Computed values

anatase TiO₂, oxygen-site nitrogen, charge +2, spin 1/2, about Cs symmetry, nucleus: Ti with 5 O at 1.84 to 2.09 Å and 1 N at 1.97 Å, 1.97 Å from the atom with the most spin / HSE06 (remark: this charge is never the stable one) / ⁴⁷Ti hyperfine matrix eigenvalue with the smallest absolute value: 3.72 MHz / ⁴⁷Ti principal hyperfine coupling constant (intermediate in magnitude): 3.92 MHz / ⁴⁷Ti principal hyperfine coupling constant (largest in magnitude): 4.50 MHz / core contribution to A_iso(⁴⁷Ti): -1.38 MHz
tetragonal SrTiO₃, complex formed by a strontium vacancy and an interstitial hydrogen atom, charge 0, spin 1/2, about C1 symmetry, nucleus: Ti with 6 O at 1.84 to 2.10 Å, 2.06 Å from the atom with the most spin / HSE06 (remark: this charge is never the stable one; some of the distortion may be the host's own) / ⁴⁷Ti hyperfine matrix eigenvalue with the smallest absolute value: 3.09 MHz / ⁴⁷Ti principal hyperfine coupling constant (intermediate in magnitude): 3.64 MHz / ⁴⁷Ti principal hyperfine coupling constant (largest in magnitude): 3.79 MHz / core contribution to A_iso(⁴⁷Ti): -1.39 MHz